1. monoclinic Rb5KTe3 in C2/c: r²SCAN+rVV10 shortest K–Te bond length 3.59 Å, shortest Rb–Te bond length 3.62 Å
2. Zn3Ga3Al in P63/m: r²SCAN shortest Zn–Ga bond length 2.67 Å, shortest Zn–Al bond length 2.80 Å